The (11-20) facet of Mn3Fe2Co2 [R3m, rhombohedral] (thickness t = 6.0 Å) was studied in DFT (r2SCAN), where its DOS within ~0.2 eV of EF equals 0.925 states/eV per atom, its near-EF spin polarization equals -6.63 % and its maximum spin magnetic moment on a single atom equals 3.835 Bohr magnetons.
The (010) surface of Ni2CuAl4 [Amm2] (6.9 Å film) was studied in DFT (LDA), where its DOS within ~0.2 eV of EF equals 0.471 states/eV per atom.